Computed values

Compound & Symmetry & Theory & Result & measured \\
\hline
BaCS3 & Pnma, No. 62 & r²SCAN+rVV10 & ΔHf -0.90 eV per atom & - \\
claudetite II (As2O3) & P2_1/c, No. 14 & HSE06 hybrid DFT & calculated minimum direct band gap 4.74 eV & band gap = 4.0 eV (monoclinic) \\